Relaxed structures from a DFT study of the reaction N-H* + Mn(iPr-amd)2 → N-Mn(iPr-amd)* + HiPr-amd (first ligand exchange; iPr-amd = N,N'-diisopropylacetamidinato) on β-Si3N4(0001) with 6.0 NH2 and 6.0 NH per nm²

They can include metastable forms and reference structures, such as a clean host or a free molecule. Learned potentials proposed many of the starting structures, and made any amorphous part.

A slab (C16H79MnN73Si45, net moment 5 μB), relaxed in r2SCAN+rVV10 with the first 60 atoms held:
214
Lattice="13.1581 0 0 -6.5791 11.3953 0 0 0 30" pbc="T T F"
H 10.907 0.976 6
H 6.859 1.361 6
H 1.971 1.461 6
H 4.328 4.775 6
H 0.28 5.159 6
H 8.55 5.26 6
H -2.251 8.573 6
H 6.859 8.958 6
H 1.971 9.058 6
H 4.546 1.866 6.36
H -0.657 2.727 6.36
H 9.269 3.005 6.359
H -2.033 5.664 6.36
H 5.922 6.525 6.36
H 2.689 6.803 6.359
H 4.546 9.463 6.36
H -0.657 10.323 6.36
H -3.89 10.602 6.359
N 8.772 0 7.197
Si 10.487 0.212 7.197
Si 7.731 1.379 7.197
Si 1.52 2.207 7.197
N -0.203 2.392 7.197
N 4.609 2.426 7.197
N 8.752 2.779 7.197
N 2.193 3.798 7.197
Si 3.908 4.011 7.197
Si 1.152 5.177 7.197
Si 8.099 6.006 7.197
N -1.97 6.225 7.197
N 6.376 6.191 7.197
N 2.173 6.577 7.197
N -4.386 7.597 7.197
Si -2.672 7.809 7.197
Si 7.731 8.975 7.197
Si 1.52 9.804 7.197
N -0.203 9.989 7.197
N 4.609 10.023 7.197
N -4.406 10.375 7.197
N 4.386 0 8.649
N 10.985 1.02 8.649
N 1.97 1.372 8.649
N 6.783 1.406 8.649
Si 5.059 1.591 8.649
Si -1.152 2.42 8.649
Si 9.251 3.586 8.649
N -2.193 3.799 8.649
N 4.406 4.818 8.649
N 0.203 5.205 8.649
N 8.549 5.171 8.649
Si -1.52 5.389 8.649
Si 5.427 6.218 8.649
Si 2.672 7.384 8.649
N 4.386 7.597 8.649
N -2.173 8.617 8.649
N 1.97 8.969 8.649
N 6.782 9.003 8.649
Si 5.059 9.188 8.649
Si -1.152 10.017 8.649
Si -3.908 11.183 8.649
Si 10.489 0.202 10.101
Si 7.739 1.39 10.101
Si 1.505 2.21 10.101
N -0.22 2.39 10.096
N 4.62 2.414 10.096
N 8.761 2.792 10.094
N 2.193 3.8 10.127
Si 3.914 3.998 10.102
Si 1.16 5.189 10.1
Si 8.085 6.005 10.102
N -1.962 6.21 10.093
N 6.359 6.189 10.097
N 2.181 6.593 10.099
N -4.386 7.595 10.124
Si -2.666 7.795 10.099
Si 7.741 8.985 10.099
Si 1.506 9.803 10.104
N -0.218 9.986 10.096
N 4.613 10.008 10.1
N -4.399 10.39 10.093
N 2.192 11.393 10.124
N -2.175 8.602 11.549
Si -3.906 11.207 11.548
N 4.39 0.005 11.644
N 10.976 1.006 11.555
N 1.955 1.381 11.554
N 6.801 1.419 11.554
Si 5.083 1.59 11.558
Si -1.165 2.403 11.558
Si 9.247 3.601 11.556
N 4.405 4.8 11.558
N 0.216 5.217 11.551
N 8.53 5.174 11.556
Si -1.503 5.384 11.554
Si 5.414 6.201 11.557
Si 2.663 7.399 11.565
N 1.95 8.974 11.568
N 6.8 9.005 11.554
Si 5.08 9.177 11.552
Si -1.169 10.004 11.553
N -2.192 3.798 11.65
N 4.384 7.592 11.658
N -0.162 2.399 12.942
N 4.578 2.456 12.943
N 8.751 2.729 12.939
N 6.422 6.213 12.94
N -2.014 6.258 12.93
N -0.174 10.003 12.942
N 4.591 10.064 12.927
N -4.398 10.335 12.928
Si 10.48 0.228 13.025
Si 7.728 1.363 13.02
Si 1.535 2.203 13.022
Si 3.897 4.019 13.023
Si 1.133 5.152 13.019
Si 8.119 6.007 13.019
N 2.166 6.524 12.955
Si -2.681 7.826 13.014
Si 7.743 8.97 13.006
Si 1.514 9.825 13.02
N 2.19 3.796 13.18
N 8.769 7.597 13.17
N 2.199 11.39 13.156
H 4.184 1.822 13.637
H 9.499 2.697 13.629
H -0.508 3.068 13.629
H -2.404 5.626 13.628
H 2.938 6.44 13.619
H 6.05 6.844 13.644
H -3.643 10.284 13.611
H -0.523 10.663 13.637
H 4.64 9.508 13.769
N 6.764 1.252 14.434
N 2.109 1.388 14.429
N 4.33 4.928 14.429
N 0.107 5.062 14.404
N 8.677 5.187 14.432
H 1.563 8.002 14.43
N -2.283 8.727 14.422
N 6.782 8.975 14.449
N 10.893 1.085 14.455
N 1.832 8.982 14.54
H 1.833 0.433 14.598
H 8.358 4.244 14.597
H 5.312 5.094 14.592
H -0.513 5.84 14.58
H 11.857 1.307 14.651
H 6.112 1.984 14.669
H -1.325 8.921 14.674
H 6.375 9.859 14.725
H 2.822 8.964 14.776
H 7.256 0.892 15.244
H -2.806 8.453 15.242
H 7.244 8.555 15.244
H 10.367 0.813 15.277
H 2.126 1.935 15.277
H 3.863 4.64 15.279
H 0.581 4.785 15.251
H 8.672 5.733 15.282
H 4.805 8.179 15.559
H -1.805 11.358 15.649
H 9.222 2.638 16.05
H 2.065 5.775 16.211
H 3.616 7.294 16.522
C 4.567 7.822 16.561
C 4.672 0.069 16.729
Mn 1.258 9.54 16.67
H 5.344 7.105 16.842
H 3.781 0.668 16.935
H -2.054 6.418 16.897
H -2.897 9.615 16.989
H 5.543 0.608 17.108
H 7.211 1.672 17.132
C 9.021 2.729 17.119
N -0.803 9.339 17.148
N 8.629 0.218 17.176
N 3.315 9.773 17.223
H 8.464 3.656 17.282
C 1.926 5.523 17.264
H 11.579 0.839 17.4
H 1.935 4.435 17.376
H -0.199 5.484 17.413
N 0.459 7.49 17.388
C -0.751 8.03 17.422
C -2.006 10.111 17.409
H 5.401 9.561 17.483
C 3.211 11.063 17.531
C 8.187 1.539 17.612
H 9.979 2.83 17.63
H -2.903 7.792 17.618
C 4.474 8.97 17.559
C -1.992 7.199 17.661
H 2.78 5.917 17.818
C 0.624 6.105 17.802
C 10.933 0.417 18.176
H -1.968 6.694 18.627
H 10.585 1.239 18.792
H 4.966 11.156 18.793
C -2.235 10.285 18.912
C 4.358 8.423 18.984
C 7.904 1.61 19.116
H 3.441 7.834 19.067
H -3.147 10.857 19.106
H 5.209 7.787 19.24
C 0.634 5.975 19.331
H 7.24 0.794 19.406
H 7.422 2.557 19.372
H -2.32 9.321 19.417
H -1.389 10.818 19.351
H 0.765 4.933 19.635
H 8.812 1.528 19.716
H 1.463 6.558 19.737
H 4.296 9.23 19.717
H -0.284 6.349 19.783

A slab (C16H79MnN73Si45, net moment 5 μB), relaxed in r2SCAN+rVV10 with the first 60 atoms held:
214
Lattice="13.1581 0 0 -6.5791 11.3953 0 0 0 30" pbc="T T F"
H 10.907 0.976 6
H 6.859 1.361 6
H 1.971 1.461 6
H 4.328 4.775 6
H 0.28 5.159 6
H 8.55 5.26 6
H -2.251 8.573 6
H 6.859 8.958 6
H 1.971 9.058 6
H 4.546 1.866 6.36
H -0.657 2.727 6.36
H 9.269 3.005 6.359
H -2.033 5.664 6.36
H 5.922 6.525 6.36
H 2.689 6.803 6.359
H 4.546 9.463 6.36
H -0.657 10.323 6.36
H -3.89 10.602 6.359
N 8.772 0 7.197
Si 10.487 0.212 7.197
Si 7.731 1.379 7.197
Si 1.52 2.207 7.197
N -0.203 2.392 7.197
N 4.609 2.426 7.197
N 8.752 2.779 7.197
N 2.193 3.798 7.197
Si 3.908 4.011 7.197
Si 1.152 5.177 7.197
Si 8.099 6.006 7.197
N -1.97 6.225 7.197
N 6.376 6.191 7.197
N 2.173 6.577 7.197
N -4.386 7.597 7.197
Si -2.672 7.809 7.197
Si 7.731 8.975 7.197
Si 1.52 9.804 7.197
N -0.203 9.989 7.197
N 4.609 10.023 7.197
N -4.406 10.375 7.197
N 4.386 0 8.649
N 10.985 1.02 8.649
N 1.97 1.372 8.649
N 6.783 1.406 8.649
Si 5.059 1.591 8.649
Si -1.152 2.42 8.649
Si 9.251 3.586 8.649
N -2.193 3.799 8.649
N 4.406 4.818 8.649
N 0.203 5.205 8.649
N 8.549 5.171 8.649
Si -1.52 5.389 8.649
Si 5.427 6.218 8.649
Si 2.672 7.384 8.649
N 4.386 7.597 8.649
N -2.173 8.617 8.649
N 1.97 8.969 8.649
N 6.782 9.003 8.649
Si 5.059 9.188 8.649
Si -1.152 10.017 8.649
Si -3.908 11.183 8.649
Si 10.489 0.202 10.102
Si 7.74 1.39 10.097
Si 1.505 2.209 10.1
N -0.22 2.39 10.094
N 4.616 2.413 10.094
N 8.76 2.793 10.093
N 2.192 3.8 10.127
Si 3.913 3.997 10.101
Si 1.16 5.19 10.1
Si 8.085 6.006 10.102
N -1.962 6.211 10.093
N 6.359 6.19 10.097
N 2.181 6.594 10.1
N -4.385 7.595 10.127
Si -2.665 7.796 10.102
Si 7.741 8.985 10.099
Si 1.507 9.804 10.104
N -0.218 9.982 10.098
N 4.614 10.008 10.101
N -4.397 10.388 10.093
N 2.192 11.393 10.122
N 6.797 1.418 11.545
N 0.215 5.219 11.55
Si -3.905 11.204 11.55
N 10.974 1.009 11.552
N 1.954 1.378 11.552
Si 5.08 1.585 11.553
Si -1.168 2.404 11.554
Si 9.246 3.601 11.556
N -2.194 3.798 11.647
N 4.405 4.8 11.556
N 8.53 5.175 11.556
Si -1.504 5.383 11.553
Si 5.414 6.202 11.558
Si 2.664 7.4 11.566
N -2.172 8.596 11.558
N 1.957 8.978 11.569
N 6.8 9.005 11.553
Si 5.08 9.18 11.557
Si -1.163 9.998 11.56
N -2.187 11.393 11.647
N 4.386 7.594 11.662
N -0.165 2.403 12.936
N 4.565 2.45 12.933
N 8.745 2.731 12.938
N -2.014 6.25 12.933
N 6.422 6.21 12.94
N 4.591 10.072 12.932
N -4.398 10.331 12.931
Si 10.481 0.238 13.029
Si 7.724 1.363 13.007
Si 1.53 2.206 13.016
Si 3.891 4.016 13.016
Si 1.133 5.157 13.017
Si 8.119 6.004 13.021
N 2.162 6.529 12.955
Si -2.677 7.819 13.025
Si 7.743 8.966 13.005
Si 1.525 9.827 13.023
N -0.167 9.992 12.952
N 8.779 0.002 13.152
N 2.185 3.797 13.176
N 8.771 7.594 13.176
H 4.164 1.817 13.624
H 9.497 2.687 13.627
H -0.51 3.072 13.624
H -2.409 5.616 13.627
H 2.924 6.453 13.629
H 6.054 6.846 13.643
H -3.645 10.286 13.617
H -0.509 10.666 13.638
H 4.667 9.529 13.782
N 6.725 1.246 14.394
N 2.097 1.389 14.425
N 4.327 4.911 14.426
N 0.115 5.063 14.407
N 8.675 5.18 14.433
N -2.269 8.703 14.445
N 6.771 8.958 14.44
N 10.888 1.109 14.453
H 1.51 8.066 14.528
H 1.816 0.434 14.587
H 11.854 1.327 14.639
H 6.065 1.981 14.596
H 8.353 4.235 14.588
H 5.307 5.085 14.59
H -0.527 5.823 14.579
N 1.875 9.018 14.559
H -1.311 8.911 14.689
H 2.875 8.91 14.722
H 6.365 9.837 14.732
H 7.204 0.936 15.228
H 7.228 8.52 15.228
H 10.372 0.836 15.285
H 2.097 1.935 15.274
H 3.86 4.622 15.275
H 0.591 4.792 15.254
H 8.661 5.722 15.285
H -2.798 8.452 15.268
H 4.66 7.625 15.394
H -1.954 11.165 15.479
H 8.473 2.507 16.261
C 4.549 0.068 16.524
C 4.753 7.413 16.459
H 1.792 5.798 16.575
H 5.587 6.715 16.584
H 3.573 0.532 16.678
H 5.315 0.821 16.723
Mn 1.588 9.788 16.687
H 3.839 6.914 16.787
H 5.913 9.143 16.899
N 3.851 9.579 17.034
N 9.316 0.127 17.24
H 7.156 1.805 17.219
N -0.577 9.632 17.243
C 8.139 2.281 17.275
C 4.976 8.688 17.258
H -2.692 9.59 17.256
H 11.858 1.082 17.413
C 3.886 10.844 17.406
H 0.363 5.288 17.49
C -1.858 10.284 17.462
C 1.4 5.623 17.58
H 8.023 3.221 17.82
N 0.937 8.072 17.755
C -0.338 8.437 17.791
H 6.015 10.914 17.786
C 11.707 0.132 17.93
H -2.396 7.795 17.895
C 9.126 1.368 17.982
H 1.976 4.816 18.043
H 10.073 1.92 18.055
H -1.213 6.516 18.186
C 1.516 6.909 18.401
H 2.584 7.141 18.43
C -1.435 7.567 18.356
C 5.172 8.362 18.742
H 5.996 7.657 18.88
C -2.005 10.764 18.91
H 11.621 0.357 18.995
H 5.348 0.11 19.127
H -2.98 11.232 19.07
H 4.265 7.915 19.154
H 7.702 0.505 19.349
H 5.391 9.258 19.324
C 8.644 1.058 19.401
H -1.546 7.712 19.432
H -1.897 9.948 19.625
H 9.364 0.433 19.933
C 1.11 6.686 19.862
H 8.482 1.971 19.981
H 0.134 6.213 19.965
H 1.84 6.034 20.348
H 1.093 7.636 20.4

A slab (C16H79MnN73Si45, net moment 5 μB), relaxed in r2SCAN+rVV10 with the first 60 atoms held:
214
Lattice="13.1581 0 0 -6.5791 11.3953 0 0 0 30" pbc="T T F"
H 10.907 0.976 6
H 6.859 1.361 6
H 1.971 1.461 6
H 4.328 4.775 6
H 0.28 5.159 6
H 8.55 5.26 6
H -2.251 8.573 6
H 6.859 8.958 6
H 1.971 9.058 6
H 4.546 1.866 6.36
H -0.657 2.727 6.36
H 9.269 3.005 6.359
H -2.033 5.664 6.36
H 5.922 6.525 6.36
H 2.689 6.803 6.359
H 4.546 9.463 6.36
H -0.657 10.323 6.36
H -3.89 10.602 6.359
N 8.772 0 7.197
Si 10.487 0.212 7.197
Si 7.731 1.379 7.197
Si 1.52 2.207 7.197
N -0.203 2.392 7.197
N 4.609 2.426 7.197
N 8.752 2.779 7.197
N 2.193 3.798 7.197
Si 3.908 4.011 7.197
Si 1.152 5.177 7.197
Si 8.099 6.006 7.197
N -1.97 6.225 7.197
N 6.376 6.191 7.197
N 2.173 6.577 7.197
N -4.386 7.597 7.197
Si -2.672 7.809 7.197
Si 7.731 8.975 7.197
Si 1.52 9.804 7.197
N -0.203 9.989 7.197
N 4.609 10.023 7.197
N -4.406 10.375 7.197
N 4.386 0 8.649
N 10.985 1.02 8.649
N 1.97 1.372 8.649
N 6.783 1.406 8.649
Si 5.059 1.591 8.649
Si -1.152 2.42 8.649
Si 9.251 3.586 8.649
N -2.193 3.799 8.649
N 4.406 4.818 8.649
N 0.203 5.205 8.649
N 8.549 5.171 8.649
Si -1.52 5.389 8.649
Si 5.427 6.218 8.649
Si 2.672 7.384 8.649
N 4.386 7.597 8.649
N -2.173 8.617 8.649
N 1.97 8.969 8.649
N 6.782 9.003 8.649
Si 5.059 9.188 8.649
Si -1.152 10.017 8.649
Si -3.908 11.183 8.649
Si 10.491 0.202 10.102
Si 7.74 1.391 10.097
Si 1.504 2.21 10.101
N -0.22 2.391 10.095
N 4.616 2.414 10.091
N 8.761 2.793 10.094
N 2.192 3.8 10.128
Si 3.913 3.998 10.1
Si 1.16 5.191 10.103
Si 8.085 6.006 10.102
N -1.961 6.21 10.095
N 6.359 6.191 10.096
N 2.181 6.596 10.101
N -4.385 7.595 10.127
Si -2.664 7.794 10.101
Si 7.74 8.985 10.1
Si 1.507 9.805 10.104
N -0.219 9.984 10.095
N 4.615 10.008 10.101
N -4.401 10.389 10.093
N 2.193 11.394 10.124
N 6.796 1.418 11.544
Si 5.078 1.583 11.548
Si -3.912 11.205 11.55
N 4.384 -0.001 11.637
N 10.98 1.005 11.555
N 1.95 1.38 11.554
Si -1.165 2.404 11.557
Si 9.248 3.602 11.556
N -2.191 3.797 11.648
N 4.408 4.8 11.555
N 0.219 5.221 11.558
N 8.531 5.175 11.556
Si -1.502 5.383 11.556
Si 5.415 6.203 11.557
Si 2.665 7.404 11.567
N -2.17 8.594 11.556
N 1.951 8.979 11.571
N 6.801 9.005 11.557
Si 5.081 9.18 11.557
Si -1.172 10.002 11.551
N 4.386 7.595 11.661
N -0.161 2.408 12.94
N 4.562 2.445 12.927
N 8.749 2.73 12.936
N -2.012 6.246 12.937
N 6.424 6.213 12.938
N -0.177 10.018 12.937
N 4.587 10.067 12.934
N -4.4 10.329 12.931
Si 10.483 0.235 13.03
Si 7.725 1.364 13.005
Si 1.534 2.209 13.02
Si 3.896 4.013 13.013
Si 1.143 5.163 13.024
Si 8.121 6.005 13.022
N 2.168 6.537 12.958
Si -2.672 7.818 13.025
Si 7.741 8.963 13.012
Si 1.51 9.835 13.017
N 8.779 0.003 13.157
N 2.191 3.8 13.177
N -4.382 7.594 13.181
H 4.158 1.811 13.617
H 9.5 2.687 13.624
H -0.51 3.069 13.632
H -2.415 5.613 13.626
H 2.927 6.471 13.637
H 6.059 6.85 13.642
H -3.64 10.28 13.61
H -0.524 10.685 13.626
H 4.589 9.499 13.771
N 6.718 1.267 14.395
N 2.105 1.386 14.424
N 4.346 4.895 14.423
N 0.145 5.085 14.431
N 8.673 5.178 14.432
N -2.246 8.709 14.431
N 6.768 8.944 14.45
N 10.893 1.107 14.452
H 6.079 2.034 14.548
H 1.445 8.088 14.545
H 1.811 0.435 14.587
H 11.862 1.319 14.638
H 8.352 4.234 14.591
H 5.328 5.069 14.575
H -0.52 5.83 14.585
H -1.29 8.956 14.632
N 1.793 9.047 14.57
H 6.323 9.813 14.715
H 2.774 8.977 14.837
H 7.218 1.039 15.245
H 7.259 8.561 15.247
H 10.377 0.838 15.285
H 2.126 1.924 15.278
H 3.888 4.6 15.274
H 0.634 4.844 15.282
H 8.674 5.72 15.284
H 4.495 7.673 15.264
H -2.739 8.465 15.277
H -3.089 10.715 15.904
H 9.105 2.703 16.136
H 4.982 1.252 16.174
C 4.427 7.407 16.321
H 5.174 6.632 16.506
H 3.437 6.979 16.505
Mn 1.371 9.991 16.606
H 7.495 2.363 16.794
H -0.179 6.111 17.009
H 5.65 9.02 16.951
N 3.616 9.591 16.985
C -3.241 10.664 16.983
C 8.53 2.584 17.057
N 9.24 0.222 17.196
C 4.663 8.611 17.217
H -3.465 9.626 17.243
H -4.112 11.273 17.244
C 4.838 1.219 17.254
N -0.816 10.345 17.41
C 3.738 10.84 17.397
H 11.862 0.933 17.534
H 3.976 1.842 17.507
H 8.539 3.536 17.594
H 5.716 1.641 17.742
C -1.982 11.177 17.693
N 0.473 8.558 17.822
C 9.133 1.484 17.922
H 5.831 10.695 17.922
H 1.878 7.123 17.961
C 5.002 11.391 18.016
C 0.03 6.111 18.08
C -0.633 9.24 18.125
H 10.128 1.836 18.214
H 0.539 5.178 18.338
C 0.909 7.317 18.435
H -0.927 6.115 18.604
C 4.72 8.169 18.682
H 5.528 7.449 18.841
H -2.18 11.2 18.775
H 7.35 0.838 18.957
H 3.779 7.696 18.965
H -2.599 9.078 19.03
H 11.441 0.208 19.079
C 8.324 1.27 19.203
C -1.561 8.846 19.252
H 4.881 9.016 19.35
H -1.488 7.79 19.486
H 8.169 2.207 19.745
H 8.835 0.567 19.866
C 1.197 7.399 19.938
H 1.781 8.295 20.159
H -1.289 9.405 20.152
H 1.775 6.528 20.259
H 0.289 7.429 20.541

A slab (C16H79MnN73Si45, net moment 5 μB), relaxed in r2SCAN+rVV10 with the first 60 atoms held:
214
Lattice="13.1581 0 0 -6.5791 11.3953 0 0 0 30" pbc="T T F"
H 10.907 0.976 6
H 6.859 1.361 6
H 1.971 1.461 6
H 4.328 4.775 6
H 0.28 5.159 6
H 8.55 5.26 6
H -2.251 8.573 6
H 6.859 8.958 6
H 1.971 9.058 6
H 4.546 1.866 6.36
H -0.657 2.727 6.36
H 9.268 3.005 6.359
H -2.033 5.664 6.36
H 5.922 6.525 6.36
H 2.69 6.803 6.359
H 4.546 9.463 6.36
H -0.657 10.323 6.36
H -3.89 10.602 6.359
N 8.772 0 7.197
Si 10.487 0.212 7.197
Si 7.731 1.378 7.197
Si 1.52 2.207 7.197
N -0.203 2.392 7.197
N 4.609 2.426 7.197
N 8.752 2.779 7.197
N 2.193 3.798 7.197
Si 3.908 4.011 7.197
Si 1.152 5.177 7.197
Si 8.099 6.006 7.197
N -1.97 6.225 7.197
N 6.376 6.19 7.197
N 2.173 6.577 7.197
N -4.386 7.597 7.197
Si -2.672 7.809 7.197
Si 7.731 8.975 7.197
Si 1.52 9.804 7.197
N -0.203 9.989 7.197
N 4.609 10.023 7.197
N -4.406 10.375 7.197
N 4.386 0 8.649
N 10.985 1.02 8.649
N 1.97 1.372 8.649
N 6.782 1.406 8.649
Si 5.059 1.591 8.649
Si -1.152 2.42 8.649
Si 9.251 3.586 8.649
N -2.193 3.798 8.649
N 4.406 4.818 8.649
N 0.203 5.205 8.649
N 8.549 5.171 8.649
Si -1.52 5.39 8.649
Si 5.427 6.218 8.649
Si 2.672 7.384 8.649
N 4.386 7.597 8.649
N -2.173 8.617 8.649
N 1.97 8.969 8.649
N 6.782 9.003 8.649
Si 5.059 9.188 8.649
Si -1.152 10.017 8.649
Si -3.908 11.183 8.649
N 8.771 0 10.128
Si 10.492 0.199 10.099
Si 7.737 1.39 10.102
Si 1.506 2.208 10.102
N -0.218 2.393 10.094
N 4.616 2.412 10.096
N 8.758 2.793 10.094
N 2.193 3.798 10.132
Si 3.914 3.999 10.104
Si 1.159 5.189 10.102
Si 8.085 6.007 10.102
N -1.961 6.212 10.095
N 6.359 6.19 10.096
N 2.182 6.59 10.096
N -4.386 7.598 10.131
Si -2.664 7.798 10.102
Si 7.738 8.987 10.102
Si 1.505 9.805 10.102
N -0.22 9.989 10.096
N 4.617 10.009 10.095
N -4.399 10.39 10.096
N 10.992 1.003 11.549
N 1.95 1.376 11.558
N 6.793 1.422 11.556
Si 5.074 1.587 11.559
Si -1.166 2.41 11.553
Si 9.246 3.604 11.553
N -2.194 3.8 11.644
N 4.411 4.799 11.561
N 0.217 5.218 11.558
N 8.531 5.177 11.556
Si -1.503 5.385 11.555
Si 5.416 6.206 11.559
Si 2.667 7.401 11.557
N -2.166 8.598 11.557
N 1.952 8.973 11.556
N 6.796 9.016 11.557
Si 5.076 9.184 11.558
Si -1.163 10.005 11.558
Si -3.912 11.198 11.557
N 4.386 0 11.651
N 4.386 7.597 11.652
N -0.164 2.425 12.936
N 4.561 2.449 12.944
N 8.754 2.73 12.935
N -2.014 6.247 12.938
N 6.423 6.218 12.94
N 2.176 6.523 12.94
N -0.157 10.018 12.94
N 4.567 10.052 12.94
N -4.402 10.32 12.94
Si 10.476 0.229 13.01
Si 7.729 1.366 13.015
Si 1.529 2.212 13.016
Si 3.897 4.023 13.024
Si 1.144 5.163 13.022
Si 8.117 6.006 13.021
Si -2.677 7.819 13.02
Si 7.728 8.956 13.017
Si 1.539 9.81 13.019
N 8.773 0.003 13.166
N 2.191 3.798 13.187
N -4.382 7.594 13.184
H 4.155 1.816 13.633
H 9.516 2.679 13.611
H -0.505 3.101 13.619
H -2.427 5.614 13.623
H 2.932 6.478 13.623
H 6.082 6.891 13.625
H 4.13 9.424 13.617
H -3.64 10.27 13.617
H -0.494 10.695 13.624
N 10.887 1.136 14.416
N 6.746 1.3 14.436
N 2.064 1.37 14.431
N 4.339 4.924 14.435
N 0.146 5.096 14.434
N 8.677 5.173 14.429
N -2.239 8.719 14.425
N 6.723 8.891 14.425
N 2.109 8.987 14.424
H 1.738 0.417 14.529
H 1.805 8.031 14.545
H 6.044 9.633 14.525
H 11.855 1.357 14.597
H 6.079 2.047 14.568
H 8.36 4.223 14.563
H 5.323 5.121 14.559
H -0.512 5.85 14.569
H -1.264 8.94 14.569
H 10.382 0.863 15.248
H 7.273 1.122 15.283
H 1.929 1.893 15.286
H 3.929 4.571 15.29
H 0.658 4.903 15.285
H 8.619 5.706 15.286
H -2.686 8.424 15.281
H 7.224 8.726 15.287
H 2.028 9.511 15.288
H -1.338 11.194 16.067
H -3.085 11.353 16.155
H 9.516 2.724 16.267
H 5.222 10.808 16.397
H 0.624 7.969 16.615
H 3.109 7.92 16.743
H 4.798 9.113 16.672
C -2.194 11.134 16.745
H 5.519 2.303 16.788
H 3.753 2.402 16.773
H 11.406 1.344 17.096
H -2.257 10.112 17.126
C 4.784 10.11 17.111
C 9.845 2.792 17.305
C 4.621 2.163 17.394
H 10.518 3.647 17.39
H 1.191 6.523 17.47
C 1.137 7.613 17.51
C 3.387 10.526 17.47
N 9.594 0.405 17.625
C 2.529 8.225 17.627
C 10.534 1.506 17.745
N 2.384 9.669 17.663
C 4.555 0.72 17.898
H 8.969 2.974 17.935
H 5.422 10.104 17.999
H 4.666 2.868 18.227
H 0.535 7.895 18.38
Mn 1.159 11.196 18.4
N 5.761 0.38 18.624
H 3.679 0.628 18.554
H 3.315 6.61 18.853
C 3.233 7.7 18.879
H 4.238 8.114 18.975
C 11.038 1.633 19.184
H -1.4 2.449 19.278
H 11.515 0.71 19.519
H 10.196 1.837 19.85
H 2.663 7.983 19.768
C 5.835 0.295 19.95
N 0.473 11.361 20.383
H 4.178 1.495 20.593
H -2.672 11.159 20.724
C 4.656 0.549 20.848
H 2.79 10.447 21.259
H 0.745 8.892 21.45
H 9.214 0.739 21.759
C 0.776 11.027 21.758
H 4.948 0.577 21.895
H -0.806 9.548 21.982
C 2.282 11.122 21.955
C 0.275 9.626 22.111
H 6.883 0.351 22.445
H 2.565 10.844 22.972
H 0.517 9.365 23.144
